We ran r2SCAN shifted to the HSE06 gap on FrEuO2 (P63/mmc) and found that its onset of direct absorption at 1 per μm is 3.40 eV, its calculated onset above band gap is 0.38 eV, its onset of direct absorption at 10 per μm is 3.68 eV, its direct absorption at 589 nm is 0.00 per μm and its efficiency of an ideal solar cell 0.5 μm thick by direct absorption is 1.4 %.
We ran r2SCAN shifted to the HSE06 gap on K2Nd(NO3)5·2H2O (Fdd2) (remark: 4f levels left out) and found that its onset of direct absorption at 1 per μm is 5.64 eV, its calculated onset above band gap is 0.04 eV, its onset of direct absorption at 10 per μm is 6.51 eV, its direct absorption at 589 nm is 0.00 per μm and its efficiency of an ideal solar cell 0.5 μm thick by direct absorption is 0.0 %.
We ran r2SCAN+U shifted to the HSE06 gap on Cs3Na2UCl9 (P-3m1) and found that its onset of direct absorption at 1 per μm is 3.94 eV, its calculated onset above band gap is 0.74 eV, its onset of direct absorption at 10 per μm is 5.74 eV, its direct absorption at 589 nm is 0.00 per μm and its efficiency of an ideal solar cell 0.5 μm thick by direct absorption is 0.5 %.
We ran r2SCAN+rVV10 shifted to the HSE06 gap on C18H10N2S2 (Pmn21) and found that its onset of direct absorption at 1 per μm is 3.13 eV, its calculated onset above band gap is 0.08 eV, its onset of direct absorption at 10 per μm is 3.39 eV, its direct absorption at 589 nm is 0.00 per μm and its efficiency of an ideal solar cell 0.5 μm thick by direct absorption is 3.0 %.
We ran r2SCAN shifted to the HSE06 gap on Pr(SO4)Cl (P21/c) (remark: 4f levels left out) and found that its onset of direct absorption at 1 per μm is 6.69 eV, its calculated onset above band gap is 0.42 eV, its onset of direct absorption at 10 per μm is 7.02 eV, its direct absorption at 589 nm is 0.00 per μm and its efficiency of an ideal solar cell 0.5 μm thick by direct absorption is 0.0 %.
When Fe(SeO3)F (P21/c) is calculated with r2SCAN+U shifted to the HSE06 gap, the onset of direct absorption at 1 per μm is 3.76 eV, the calculated onset above band gap is 0.01 eV, the onset of direct absorption at 10 per μm is 3.85 eV, the direct absorption at 589 nm is 0.00 per μm and the efficiency of an ideal solar cell 0.5 μm thick by direct absorption is 0.4 %.
When C12H17N3O2S (Pc) is calculated with r2SCAN+rVV10 shifted to the HSE06 gap, the onset of direct absorption at 1 per μm is 4.50 eV, the calculated onset above band gap is 0.04 eV, the onset of direct absorption at 10 per μm is 4.58 eV, the direct absorption at 589 nm is 0.00 per μm and the efficiency of an ideal solar cell 0.5 μm thick by direct absorption is 0.0 %.
We ran r2SCAN+U shifted to the HSE06 gap on Rb3BaMn2F9 (P-3m1) and found that its onset of direct absorption at 1 per μm is 6.49 eV, its calculated onset above band gap is 1.77 eV, its onset of direct absorption at 10 per μm is 7.71 eV, its direct absorption at 589 nm is 0.00 per μm and its efficiency of an ideal solar cell 0.5 μm thick by direct absorption is 0.0 %.
We ran r2SCAN+rVV10 shifted to the HSE06 gap on Na2O2·8H2O (C2/c) and found that its onset of direct absorption at 1 per μm is 5.75 eV, its calculated onset above band gap is 0.14 eV, its onset of direct absorption at 10 per μm is 7.94 eV, its direct absorption at 589 nm is 0.00 per μm and its efficiency of an ideal solar cell 0.5 μm thick by direct absorption is 0.0 %.
When BaLa2BeO5 (P21/c) is calculated with r2SCAN shifted to the HSE06 gap, the onset of direct absorption at 1 per μm is 5.76 eV, the calculated onset above band gap is 0.36 eV, the onset of direct absorption at 10 per μm is 6.17 eV, the direct absorption at 589 nm is 0.00 per μm and the efficiency of an ideal solar cell 0.5 μm thick by direct absorption is 0.0 %.
When C12H15NO5 (P21) is calculated with r2SCAN+rVV10 shifted to the HSE06 gap, the onset of direct absorption at 1 per μm is 4.11 eV, the calculated onset above band gap is 0.60 eV, the onset of direct absorption at 10 per μm is 4.14 eV, the direct absorption at 589 nm is 0.00 per μm and the efficiency of an ideal solar cell 0.5 μm thick by direct absorption is 0.4 %.
We ran r2SCAN+rVV10 shifted to the HSE06 gap on Cs6AuCl5 (C2/m) and found that its onset of direct absorption at 1 per μm is 4.47 eV, its calculated onset above band gap is 0.02 eV, its onset of direct absorption at 10 per μm is 4.57 eV, its direct absorption at 589 nm is 0.00 per μm and its efficiency of an ideal solar cell 0.5 μm thick by direct absorption is 0.0 %.
We ran r2SCAN+U shifted to the HSE06 gap on KUSi2O7 (P4/mbm) and found that its onset of direct absorption at 1 per μm is 5.22 eV, its calculated onset above band gap is 1.21 eV, its onset of direct absorption at 10 per μm is 5.41 eV, its direct absorption at 589 nm is 0.00 per μm and its efficiency of an ideal solar cell 0.5 μm thick by direct absorption is 0.0 %.
We ran r2SCAN shifted to the HSE06 gap on Rb2Li2PuO4 (C2/m) and found that its onset of direct absorption at 1 per μm is 3.65 eV, its calculated onset above band gap is 0.16 eV, its onset of direct absorption at 10 per μm is 4.98 eV, its direct absorption at 589 nm is 0.00 per μm and its efficiency of an ideal solar cell 0.5 μm thick by direct absorption is 0.4 %.
We ran r2SCAN+rVV10 shifted to the HSE06 gap on C2H2AgClN2S2 (P212121) and found that its onset of direct absorption at 1 per μm is 3.78 eV, its calculated onset above band gap is 0.27 eV, its onset of direct absorption at 10 per μm is 3.83 eV, its direct absorption at 589 nm is 0.00 per μm and its efficiency of an ideal solar cell 0.5 μm thick by direct absorption is 0.3 %.
When C15H17AgN2O2S (P-1) is calculated with r2SCAN+rVV10 shifted to the HSE06 gap, the onset of direct absorption at 1 per μm is 4.11 eV, the calculated onset above band gap is 0.12 eV, the onset of direct absorption at 10 per μm is 4.68 eV, the direct absorption at 589 nm is 0.00 per μm and the efficiency of an ideal solar cell 0.5 μm thick by direct absorption is 0.0 %.
When GdCoH6 (R-3m) is calculated with r2SCAN shifted to the HSE06 gap, the onset of direct absorption at 1 per μm is 3.63 eV, the calculated onset above band gap is 1.05 eV, the onset of direct absorption at 10 per μm is 3.94 eV, the direct absorption at 589 nm is 0.00 per μm and the efficiency of an ideal solar cell 0.5 μm thick by direct absorption is 0.5 %.
We ran r2SCAN shifted to the HSE06 gap on CaZn2F6 (C2/m) and found that its onset of direct absorption at 1 per μm is 7.97 eV, its calculated onset above band gap is 1.09 eV, its onset of direct absorption at 10 per μm is 8.47 eV, its direct absorption at 589 nm is 0.00 per μm and its efficiency of an ideal solar cell 0.5 μm thick by direct absorption is 0.0 %.
We ran r2SCAN+rVV10 shifted to the HSE06 gap on C4H12GaNO (P21/c) and found that its onset of direct absorption at 1 per μm is 6.22 eV, its calculated onset above band gap is 0.22 eV, its onset of direct absorption at 10 per μm is 7.19 eV, its direct absorption at 589 nm is 0.00 per μm and its efficiency of an ideal solar cell 0.5 μm thick by direct absorption is 0.0 %.
When GaAlO3 (R32) is calculated with r2SCAN shifted to the HSE06 gap, the onset of direct absorption at 1 per μm is 6.19 eV, the calculated onset above band gap is 0.16 eV, the onset of direct absorption at 10 per μm is 6.83 eV, the direct absorption at 589 nm is 0.00 per μm and the efficiency of an ideal solar cell 0.5 μm thick by direct absorption is 0.0 %.
We ran r2SCAN+rVV10 shifted to the HSE06 gap on C13H10ClNO2 (P-1) and found that its onset of direct absorption at 1 per μm is 3.02 eV, its calculated onset above band gap is 0.08 eV, its onset of direct absorption at 10 per μm is 3.25 eV, its direct absorption at 589 nm is 0.00 per μm and its efficiency of an ideal solar cell 0.5 μm thick by direct absorption is 4.2 %.
We ran r2SCAN shifted to the HSE06 gap+SOC on Na2U2O7 (C2/m) and found that its onset of direct absorption at 1 per μm is 3.51 eV, its calculated onset above band gap is 0.38 eV, its onset of direct absorption at 10 per μm is 4.25 eV, its direct absorption at 589 nm is 0.00 per μm and its efficiency of an ideal solar cell 0.5 μm thick by direct absorption is 1.2 %.
When C5H4N4S (Ibam) is calculated with r2SCAN+rVV10 shifted to the HSE06 gap, the onset of direct absorption at 1 per μm is 3.25 eV, the calculated onset above band gap is 0.15 eV, the onset of direct absorption at 10 per μm is 3.32 eV, the direct absorption at 589 nm is 0.00 per μm and the efficiency of an ideal solar cell 0.5 μm thick by direct absorption is 2.5 %.
When BaLa2(Te3O8)(TeO3)2 (C2/c) is calculated with r2SCAN shifted to the HSE06 gap, the onset of direct absorption at 1 per μm is 4.77 eV, the calculated onset above band gap is 0.27 eV, the onset of direct absorption at 10 per μm is 4.89 eV, the direct absorption at 589 nm is 0.00 per μm and the efficiency of an ideal solar cell 0.5 μm thick by direct absorption is 0.0 %.
When AlPO4 (I-4) is calculated with r2SCAN shifted to the HSE06 gap, the onset of direct absorption at 1 per μm is 9.03 eV, the calculated onset above band gap is 1.39 eV, the onset of direct absorption at 10 per μm is 9.58 eV, the direct absorption at 589 nm is 0.00 per μm and the efficiency of an ideal solar cell 0.5 μm thick by direct absorption is 0.0 %.
We ran r2SCAN+rVV10 shifted to the HSE06 gap on C10H8BrN (P21/c) and found that its onset of direct absorption at 1 per μm is 3.03 eV, its calculated onset above band gap is 0.00 eV, its onset of direct absorption at 10 per μm is 3.32 eV, its direct absorption at 589 nm is 0.00 per μm and its efficiency of an ideal solar cell 0.5 μm thick by direct absorption is 4.2 %.
When C10H10CrO5S (P-1) is calculated with r2SCAN+rVV10 shifted to the HSE06 gap, the onset of direct absorption at 1 per μm is 3.29 eV, the calculated onset above band gap is 0.04 eV, the onset of direct absorption at 10 per μm is 3.43 eV, the direct absorption at 589 nm is 0.00 per μm and the efficiency of an ideal solar cell 0.5 μm thick by direct absorption is 2.1 %.
We ran r2SCAN shifted to the HSE06 gap on LiV2O6H (C2/c) and found that its onset of direct absorption at 1 per μm is 4.60 eV, its calculated onset above band gap is 0.11 eV, its onset of direct absorption at 10 per μm is 4.71 eV, its direct absorption at 589 nm is 0.00 per μm and its efficiency of an ideal solar cell 0.5 μm thick by direct absorption is 0.0 %.
When Fr2NaVF6 (C2/m) is calculated with r2SCAN+U shifted to the HSE06 gap, the onset of direct absorption at 1 per μm is 7.07 eV, the calculated onset above band gap is 3.49 eV, the onset of direct absorption at 10 per μm is 7.56 eV, the direct absorption at 589 nm is 0.00 per μm and the efficiency of an ideal solar cell 0.5 μm thick by direct absorption is 0.1 %.
We ran r2SCAN+rVV10 shifted to the HSE06 gap on Cs2CaCu2Cl6 (C2/m) and found that its onset of direct absorption at 1 per μm is 4.47 eV, its calculated onset above band gap is 0.14 eV, its onset of direct absorption at 10 per μm is 5.12 eV, its direct absorption at 589 nm is 0.00 per μm and its efficiency of an ideal solar cell 0.5 μm thick by direct absorption is 0.0 %.
When BaGdF5 (C2/c) is calculated with r2SCAN shifted to the HSE06 gap, the onset of direct absorption at 1 per μm is 9.37 eV, the calculated onset above band gap is 0.09 eV, the onset of direct absorption at 10 per μm is 9.59 eV, the direct absorption at 589 nm is 0.00 per μm and the efficiency of an ideal solar cell 0.5 μm thick by direct absorption is 0.0 %.
When YAg(SO4)2 (R-3) is calculated with r2SCAN shifted to the HSE06 gap, the onset of direct absorption at 1 per μm is 6.24 eV, the calculated onset above band gap is 0.57 eV, the onset of direct absorption at 10 per μm is 7.64 eV, the direct absorption at 589 nm is 0.00 per μm and the efficiency of an ideal solar cell 0.5 μm thick by direct absorption is 0.0 %.